Formula & Case & Theory & Remark & Result \\
\hline
β-Si$_3$N$_4$(0001) surface with 6.0 NH$_2$/nm² and 6.0 NH/nm² & reaction N-H* + Sb(NMe2)3 → N-Sb(NMe2)2* + HNMe2 (first ligand exchange), 1.50 nm² simulation cell & r2SCAN+rVV10 & not checked against measurements & pre-reaction adsorption energy, negative when bound -0.66 eV; E$_{rxn}$ (separated products vs. separated reactants) -0.51 eV; reaction energy ΔE, separated reactants → separated products, at the most favorable site found -0.57 eV; E$_{rxn}$ with the gaseous product still adsorbed, relative to the separated reactants -0.15 eV \\
adsorbate-free Ge(001)-(2×1) & reaction SiF4(g) → SiF3* + F* (dissociative adsorption; the two halves go to the two atoms of one dimer) at whichever two nearby dimer atoms give the lowest path (bare Ge and bare Ge), 2.56 nm² simulation cell & r2SCAN+rVV10 & not checked against measurements & pre-reaction adsorption energy, negative when bound -0.31 eV; reaction energy from separated reactants to product -0.48 eV \\
otherwise Cl-terminated Si(001)-(2×1) & reaction B(CH3)3(g) → B(CH3)2* + CH3* (dissociative adsorption) at the two atoms of one dimer (bare Si and bare Si), computational cell spanning 2.36 nm^2 & r2SCAN+rVV10 & not checked against measurements & reactant E$_{ad}$ (negative for exothermic adsorption) -0.38 eV; reaction energy ΔE (separated reactants → product) -2.29 eV \\
hydroxylated bixbyite In2O3(111), with 3.4 bridging OH per nm² & reaction O-H* + MgCp2 → O-Mg(C5H5)* + CpH (first ligand exchange), 1.78 nm² cell & HSE06-D3(BJ)//r2SCAN+rVV10 & not checked against measurements & pre-reaction adsorption energy, negative when bound -1.85 eV; E$_{rxn}$ (separated products vs. separated reactants) -1.14 eV; E$_{rxn}$ with the gaseous product still adsorbed, relative to the separated reactants -1.85 eV; energy required to desorb the gaseous product 0.71 eV \\
α-cristobalite SiO2(101) with 4.9 F per nm² & ligand transfer F* + PCl3 → Cl* + PFCl2, which hands Cl to a top Si atom (originally bonded to 3 O and 1 F), 1.63 nm² cell & r2SCAN+rVV10 & not checked against measurements & binding energy of the reactant on the surface before reaction (negative if bound) -0.35 eV; reaction energy at infinite separation of both reactants and products 0.23 eV; energy change from the separated reactants to the products as adsorbed, desorption not included -0.01 eV; E$_{des}$(product) 0.24 eV \\
otherwise uncovered (110) surface of GaSb & reaction AsH2C(CH3)3(g) + Cl* → AsHC(CH3)3* + HCl(g) (exchange with a surface group; the molecule's H atom bonds to the surface group's Cl atom, and the rest of the molecule stays on the surface) at a surface Ga atom, H on an adjacent Sb, 1.58 nm² surface cell & RPBE//r2SCAN+rVV10 & not checked against measurements & pre-reaction adsorption energy, negative when bound -0.21 eV; E$_{rxn}$ (separated products vs. separated reactants) 0.80 eV; E$_{rxn}$ with the gaseous product still adsorbed, relative to the separated reactants 0.82 eV; energy required to desorb the gaseous product -0.03 eV \\
hydroxylated α-Al$_2$O$_3$(0001) surface (15.3 bridging OH nm⁻²) & reaction O-H* + Co(iPr-amd)2 → O-Co(iPr-amd)* + HiPr-amd (first ligand exchange; iPr-amd = N,N'-diisopropylacetamidinato), 1.37 nm² simulation cell & r2SCAN+rVV10 & not checked against measurements; a bond of the adsorbed molecule has already changed & pre-reaction adsorption energy, negative when bound -1.25 eV \\
GaN(0001), with three Cl for every four top Ga atoms & ligand transfer Cl* + HCOOH → HCOO* + HCl, which hands HCOO to a top Ga atom (originally bonded to 3 N and 2 Cl), 1.05 nm² cell & rev-vdW-DF2//r2SCAN+rVV10 & not checked against measurements; the polar slab has an unscreened field & binding energy of the reactant on the surface before reaction (negative if bound) -0.45 eV; ΔE$_{rxn}$ (separated reactants → separated products, lowest-energy surface configuration found) -0.44 eV \\
six-coordinated surface site of ScF$_3$(100) & ligand transfer F* + TiCl4 → Cl* + TiFCl3, which hands Cl to a top Sc atom (originally bonded to 6 F), in-plane supercell area: 1.62 nm2 & ωB97M-V//r2SCAN+rVV10 & not checked against measurements & binding energy of the reactant on the surface before reaction (negative if bound) -1.78 eV; reaction energy at infinite separation of both reactants and products -0.25 eV; energy change from the separated reactants to the products as adsorbed, desorption not included -1.01 eV; E$_{des}$(product) 0.75 eV \\
LiF(100) & ligand transfer F* + Hhfac → hfac* + HF, which hands hfac to a top Li atom (originally bonded to 5 F), in-plane supercell area: 1.18 nm2 & rev-vdW-DF2//r2SCAN+rVV10 & not checked against measurements & binding energy of the reactant on the surface before reaction (negative if bound) -0.52 eV; ΔE$_{rxn}$ (separated reactants → separated products, lowest-energy surface configuration found) 0.70 eV \\
hydroxylated m-HfO$_2$($\bar{1}$11) with 2.3 terminal and 2.3 bridging OH groups per nm² & reaction O-H* + FeCp2 → O-Fe(C5H5)* + CpH (first ligand exchange), 1.31 nm² simulation cell & RPBE//r2SCAN+rVV10 & not checked against measurements & pre-reaction adsorption energy, negative when bound 0.32 eV; E$_{rxn}$ (separated products vs. separated reactants) 1.95 eV; reaction energy ΔE, separated reactants → separated products, at the most favorable site found 1.70 eV \\
bare (110) surface of rutile TiO$_2$ & etch step *TiF + HF(g) → *TiF-F + H (on 1 O) (HF splitting its H-F bond; once the site has reacted with 1 HF), in-plane supercell area: 1.15 nm2 & r2SCAN+rVV10 & not checked against measurements; sensitive to the slab's thickness & binding energy of the reactant on the surface before reaction (negative if bound) -0.95 eV; reaction energy relative to the separated reactants -0.41 eV \\